First-principles data

At the LDA level, the Ag₂MgGeO₄ (100) surface [I4̄, #82] (7.5 Å thick film) shows an electron affinity (EA) of 5.72 eV.
According to HSE06, GeAs₂Te₄ [R3̄m, #166] has a calculated largest spacing between adjacent energy levels near the Fermi level of 0.463 eV and a calculated energy gap between occupied and unoccupied states of 0.463 eV.
At the HSE06 level, Eu at the Ba position in Ba₄As [I4/m, #87] (1 in every 20 substituted) (remark: doubtful: the cells may differ in a second way, such as a distortion that only some of them made, so their differences needn't come from the stated change) shows a substitutional energy of 0.02 eV.
At the r²SCAN-L level, vanadium at the La position in NiLaO₃ [R3̄c, #167] (1 in every 8 substituted) shows a spin polarization P close to the Fermi level of 35.22 %.
At the PBEsol level, Pb at the In position (6-fold site) in In₃S₄ [I4₁/amd, #141] (1 in every 12 substituted) shows a substitutional energy of -0.01 eV.
According to TASK, Rh₃W [P6₃/mmc, #194] has a mean density of states in a window of roughly ±0.4 eV centred on E_F of 0.665 states/eV per atom.
At the r²SCAN level, Br at the I position in a sheet of NbO₂I (25% Br doping) (remark: doubtful) shows a VBM depth below vacuum of 6.21 eV.
At the r²SCAN+rVV10 level, Ti2WCo [P4/mmm] shows a mean density of states in a window of roughly ±0.4 eV centred on E_F of 0.786 states/eV per atom, a spin polarization P close to the Fermi level of 10.57 % and a maximum spin magnetic moment on a single atom of 1.201 Bohr magnetons.
According to r²SCAN, Pt₃TiCa₂Si₄ [P4̄m2, #115] has a cell length a of 4.110 angstrom and a c of 10.50 angstrom.
According to r²SCAN, a neutral vacancy on the Pt sublattice in PdPt₆CaSr₂B₂ [P1̄, #2] (calculated in a cell of 36 atoms) has a mean density of states in a window of roughly ±0.4 eV centred on E_F of 0.242 states/eV per atom.
At the MS2 level, Zn at the Ge position in GeCu₂O₄ [C2/c, #15] (1 in every 4 substituted) (remark: doubtful: it includes the strain energy of another functional's geometry) shows a substitutional energy of 2.90 eV.
According to PBEsol, the (010) surface of PbSn5Se6 [C2/m] (6.3 Å film) has an E_vac − E_F of 4.32 eV.
At the vdW-DF3-opt1 level, the (11-20) surface of SrAu3 [R-3m] (4.7 Å film) (remark: doubtful: it includes the strain energy of another functional's geometry) shows a surface formation energy of 0.87 J/m^2.
At the r²SCAN level, the ULi₃O₄ (100) surface [I4/mmm, #139] (8.9 Å thick film) (remark: doubtful: it includes the strain energy of another functional's geometry) shows a surface formation energy of 0.79 J/m^2.
According to HSE06, a neutral S antisite on the Sn site in SnCa₂S₄ [Pbam, #55] (calculated in a cell of 28 atoms) has a calculated largest spacing between adjacent energy levels near the Fermi level of 1.819 eV and a calculated energy gap between occupied and unoccupied states of 1.819 eV. Measurements on undoped SnCa2S4 (orthorhombic) find a band gap of 2.32 eV.
At the SevenNet-l3i5 (machine-learned potential) level, a neutral Ga antisite on the Al site in AlGa₃Se₂S₂ [P3m1, #156] (32-atom cell, chemical potentials of the pure elements) (remark: doubtful: it includes the strain energy of another functional's geometry) shows a defect formation enthalpy ΔH_f of 0.41 eV.
At the r²SCAN+rVV10 level, a neutral vacancy on the Co sublattice in Cu₂NiCo [P3m1, #156] (36-atom cell, chemical potentials of the pure elements) (remark: doubtful: it includes the strain energy of another functional's geometry) shows a defect formation enthalpy ΔH_f of 1.71 eV.
According to PET-MAD-S 1.6 (machine-learned potential), a neutral Te vacancy (site 1 of 3) in SnGeSeTe [P3m1] (48-atom cell, from the pure elements) has a defect formation enthalpy ΔH_f of 1.92 eV.
According to r²SCAN+rVV10, V₄MgS₈ [F4̄3m, #216] has a calculated largest spacing between adjacent energy levels near the Fermi level of 0.691 eV and a calculated energy gap between occupied and unoccupied states of 0.691 eV.
At the r²SCAN level, Sn at the Tl position (site 2 of 2) in Tl₂CoGeO₆ [R3, #146] (1 in every 8 substituted) shows a cell length a of 5.394 angstrom, a c of 13.59 angstrom, a doped-site bond distance d_avg, averaged over the 3 nearest neighbours of 2.061 angstrom and a change in average atomic volume of 0.381 %.
At the HSEsol level, the AlNb₅ (010) surface [Cmmm, #65] (13.6 Å thick film) shows a calculated band gap E_g of 0.00 eV.
At the r²SCAN-L level, Sc3CuZn2CdSi2 [Amm2] shows a cell volume per atom of 17.0 Å^3/atom.
At the PBEsol level, CuYO₃ [Pbcm, #57] shows a lowest optical-branch frequency at the BZ center (negative for an imaginary mode) of 83.26 cm⁻¹.
At the HSE06 level, the (100) surface of Ti2RuNiGe2 [Pmn21] (5.7 Å film) (remark: doubtful: the cells may differ in a second way, such as a distortion that only some of them made, so their differences needn't come from the stated change) shows a mean density of states in a window of roughly ±0.2 eV centred on E_F of 0.300 states/eV per atom.
According to r²SCAN, the Ni₂PtCoFe₂ (110) surface [P4mm, #99] (7.3 Å thick film) has a magnetization M of 1.62 μB/atom.
According to r²SCAN, the AuPt₂Sr₆ (112̄0) surface [P3̄1m, #162] (11.1 Å thick film) has an E_vac − E_F of 2.61 eV.
According to r²SCAN, Ge substituting for Zn in ZnV2O4 [I41/amd] (1 in 4) (remark: not the ground state) has a cell length a of 5.996 angstrom, a c of 8.352 angstrom, a doped-site bond distance d_avg, averaged over the 4 nearest neighbours of 2.059 angstrom and a change in average atomic volume of 2.200 %.
At the r²SCAN level, Zn at the In position in Sn₂GaIn [P4/mmm, #123] (1 in every 8 substituted) (remark: doubtful: the cells may differ in a second way, such as a distortion that only some of them made, so their differences needn't come from the stated change) shows a mean density of states in a window of roughly ±0.4 eV centred on E_F of 0.451 states/eV per atom.
According to PBEsol+SOC, In at the Zn position in ilmenite-type zinc metatitanate (1 in every 8 substituted) has a total magnetic moment per cell of 0.998 Bohr magnetons, a maximum spin magnetic moment on a single atom of 0.264 Bohr magnetons and a magnitude of the largest atomic orbital magnetic moment of 0.003 Bohr magnetons.
According to PBEsol+SOC, copper aluminate spinel has a mean density of states in a window of roughly ±0.4 eV centred on E_F of 0.489 states/eV per atom, a maximum spin magnetic moment on a single atom of 0.630 Bohr magnetons and a magnitude of the largest atomic orbital magnetic moment of 0.137 Bohr magnetons.
According to SevenNet-0 (machine-learned potential), the PtZrGe (112̄0) surface [P6₃mc, #186] (4.3 Å thick film) has a surface formation energy of 1.47 J/m^2.
At the r²SCAN level, the ZnHgMg₂Te₄ (112̄0) surface [P3m1, #156] (6.7 Å thick film) shows a VBM depth below vacuum of 5.72 eV.